Formula	Space group	System	Theory	Remark	Result
amorphous mixed oxide of indium, gallium and zinc in the atomic proportions 3:1:2	-	In atom (bonded to 5 O; to 6 O without the defect; 2.60 Å from the defect) at an O vacancy (charge +2; the missing O was bonded to 1 In, 1 Ga and 2 Zn; nearest metals Zn at 2.0 Å, Zn at 2.3 Å, In at 2.6 Å, Ga at 2.6 Å and In at 3.3 Å)	r2SCAN	not checked against measurements; a learned potential made the glass; without the cell's charged background, about 0.2 eV higher per unit of positive charge; with the core hole its sign may differ	initial-state ΔBE(In 1s) vs. the In mean in the defect-free film 0.32 eV; ΔEB(In 1s, initial state) with respect to the same site in the defect-free cell 0.35 eV
tetragonal (P42/nmc) ZrO2 with Ce on 12.5% of the cation sites	-	clamped to the polar phase's (001) plane at 0% biaxial strain, in its own lowest orientation, one quasi-random Zr28Ce4O64 cell	PBEsol	not checked against measurements	one third of the trace of the optical dielectric tensor 5.87
substrate-free ultrathin HfO2 film (polar orthorhombic Pmn21 parent phase, (110) orientation, 5 cation layers)	-	indexed with a = 3.4 Å, b = 5.1 Å, c = 3.8 Å, clean slab biaxially strained by -3%	r²SCAN+rVV10	not checked against measurements	mean d(M–O_2c) at the surface 2.03 Å; average Bader charge of 2-fold coordinated surface O -1.29 e; mean d(M–O_3c) at the surface 2.12 Å; average Bader charge of 3-fold coordinated surface O -1.33 e; mean d(M–O_4c) at the surface 2.18 Å; average Bader charge of 4-fold coordinated surface O -1.33 e
gas-phase dissociative ionization e⁻ + GaMe2(CH2Ph) → GaMe(CH2Ph) + CH3⁺ + 2 e⁻	-	-	r²SCAN-D4//ωB97X-D3(BJ)	not checked against measurements	thermochemical threshold at 0 K 13.08 eV
NiSi	Pmmn	r2SCAN structure, axes a < b < c	LAK + Boltzmann transport with a constant mean free path	not checked against measurements	Δρ⊥/ρ0 (orbital, averaged over three axes, Bλ = 100 T·nm) 0.73 %; Δρ⊥/ρ0 (orbital, averaged over three axes, Bλ = 1000 T·nm) 31 %; orbital Δρ∥/ρ0 averaged over three axes at Bℓ = 100 T·nm 0.41 %; orbital Δρ∥/ρ0 averaged over three axes at Bℓ = 1000 T·nm 13 %
Mo(110) surface under thermal ALD of Mo with Mo(CO)6, O2 and CH3OH supplied in turn	-	doses: 10 Pa for 2 s then 100 Pa for 10 s then 100 Pa for 10 s, with 5 s purges	a mean-field microkinetic model on rev-vdW-DF2 (worse than guessing on published processes)	this model missed its lab check; the model has no sink for the precursor's carbon, so any that stays limits growth; saturation is unsure, as dense layers rebuild the surface; unlimited, CVD-like growth from an endless supply of gas, with solid C favoured	net growth per cycle (GPC) of Mo at 200 °C 100 atoms/nm²; net growth per cycle (GPC) of Mo at 400 °C 120000 atoms/nm²
YAl3N4	Cm	Cu on Al's site, an ordered alloy, on the 2a site with 4 N neighbours at a mean 1.96 Å	DD-RSH-CAM	less sure for a partly filled d or f shell; the carriers may be the host's own; a charge may not be stable; this method missed its lab check	(3+/4+) CTL above the VBM 0.53 eV; (3+/4+) CTL below the CBM 3.74 eV
Cl/Si(100)-(2×1) at one Cl per dimer atom	-	reaction Cl* + GeH4 → H* + GeH3Cl, A = 1.18 nm² per cell	optB88-vdW//r²SCAN+rVV10	r2SCAN+rVV10 missed its lab check on barriers	barrier height measured from the adsorbed state 1.54 eV; ΔETS (vs. separated reactants) 1.35 eV